Calculated properties

metal-insulator-metal structure with Pt(111) electrodes and an amorphous SiO$_{2}$ dielectric, Pt atom (bonded to 1 O at 2.00 Å and 9 Pt at 2.72 to 2.86 Å; in the electrode's outer plane) in a stack
functional: r2SCAN meta-GGA
remark: one small model of the interface; the stack has a lower, rebuilt form
Pt Bader charge (ground state): 0.25 e

single Pt atom on freestanding 1T-PtS$_{2}$ monolayer with one S vacancy in the top S layer, adsorbed from above
functional: r2SCAN+rVV10
Bader charge on the Pt atom: -0.03 e
Hirshfeld atomic spin moment, Pt: 0.00 Bohr magnetons
net spin moment: 0 Bohr magnetons
smallest Pt···Pt distance: 2.53 Å